Computed values

| Formula | System | Functional | Remark | Result |
|---|---|---|---|---|
| dimerized Ge(100)-(2×1) with one terminal Ge-Br bond per dimer atom | etch step (*Ge)2(*GeBr)GeBr + HF(g) → (*Ge)2(*GeBr)GeF + HBr(g) (HF replacing Br), cell area 1.28 nm² | r2SCAN+rVV10 | this method missed its lab check on barriers | ΔE‡ relative to the adsorbed reactants 1.18 eV; E(TS) − E(separated reactants) 0.87 eV; reverse activation barrier with respect to the adsorbed final state 0.59 eV; overall Ea (max. rise from any state to a later one, incl. desorption) 1.18 eV |
| (101)-oriented alpha-cristobalite SiO₂ with a silanol number of 4.9 OH/nm2 (all single silanols) | reaction O-WF4(OH)* + H2O → O-WF3(OH)2* + HF (co-reactant's ligand exchange; following O-H* + WF6 → O-WF5* + HF and then O-WF5* + H2O → O-WF4(OH)* + HF; the grafted W is bonded to one O of the surface), cell area 1.63 nm² | rev-vdW-DF2//r2SCAN+rVV10 | r2SCAN+rVV10 missed its lab check on barriers | barrier height ΔE‡ referenced to the adsorbed reactant state 1.23 eV; ΔE‡ relative to separated reactants 0.41 eV; reverse activation barrier Ea,r with respect to the adsorbed products 0.66 eV |
| clean Si(111) 2×2 surface with Si adatoms | reaction GeH3SiH3(g) → GeH3* + SiH3* (dissociative adsorption; GeH3 goes to the Si adatom and SiH3 to the Si rest atom) at an adatom and the nearest rest atom (bare Si and bare Si), 1.54 nm² supercell | rev-vdW-DF2//r2SCAN+rVV10 | r2SCAN+rVV10 missed its lab check on barriers | forward reaction barrier from the adsorbed state 0.47 eV; apparent activation energy (TS relative to the separated reactants) 0.07 eV; reverse barrier 2.05 eV; overall energy barrier (largest rise from any state to a later one) 0.47 eV |
| hydroxylated α-Al2O3(0001), with 15.3 bridging OH per nm² | reaction O-H* + O-Si(OH)3* → (O)2Si(OH)2* + H2O (condensation; following O-H* + SiCl4 → O-SiCl3* + HCl and then O-SiCl3* + H2O → O-SiCl2(OH)* + HCl and then O-SiCl2(OH)* + H2O → O-SiCl(OH)2* + HCl and then O-SiCl(OH)2* + H2O → O-Si(OH)3* + HCl; the grafted Si is bonded to one O of the surface), 1.37 nm² cell | HSE06-D3(BJ)//r2SCAN+rVV10 | not checked against measurements | Ea 1.38 eV; reverse activation barrier Ea,r with respect to the adsorbed products 0.75 eV; overall Ea (max. rise from any state to a later state, incl. desorption) 1.38 eV |
| Si₀.₅Ge₀.₅(100)-(2×1), with one Cl on each dimer atom | etch step Cl2(g) → 2 Cl (together on the site's own Si), with the surface's Ge-Si (the named bond) and Si-Cl parted, and Ge-Cl formed (the first reaction of Cl2 near the Si-Ge back bond of (*Ge)(*Si)SiCl2; once the site has reacted with 1 Cl2), 1.22 nm² supercell | r2SCAN+rVV10 | this method missed its lab check on barriers; a higher saddle may lie on the way; another bond may react more easily; includes the strain of a crowded layer; one random arrangement of the alloy | intrinsic barrier from the adsorbed state 0.74 eV; energy of the transition state relative to the isolated reactants 0.53 eV; reverse barrier 2.75 eV; overall barrier (largest rise from any state to a later one) 0.74 eV |
| β-Si₃N₄(0001) with surface group densities of 6.0 nm⁻² for NH₂ and 6.0 nm⁻² for NH | etch step (*N)2(*NH)SiCl + Cl2(g) → (*N)(*NH)SiCl2 + *NCl (Cl2 breaking the Si-N back bond (to *N)), cell area 1.50 nm² | rev-vdW-DF2//r2SCAN+rVV10 | r2SCAN+rVV10 missed its lab check on barriers; a lower path may exist | ΔE‡ relative to the adsorbed reactants 3.64 eV; E(TS) − E(separated reactants) 2.89 eV; ΔE‡_rev (from an intermediate) 0.51 eV; overall energy barrier (largest rise from any state to a later one) 3.64 eV |
| AlN(0001) surface, elsewhere covered by H | reaction B(C2H5)3(g) + NH2* → NH(B(C2H5)2)* + C2H6(g) (exchange with a surface group; the two bonds swap partners) at a surface Al atom, H on three top atoms in four, a neighbouring Al bears H, 1.00 nm² cell | rev-vdW-DF2//r2SCAN+rVV10 | not checked against measurements; the surface rearranged as it relaxed | barrier height ΔE‡ referenced to the adsorbed reactant state 1.43 eV; ΔE‡ relative to separated reactants 0.64 eV; reverse activation barrier Ea,r with respect to the adsorbed products 2.16 eV; overall Ea (max. rise from any state to a later state, incl. desorption) 1.43 eV |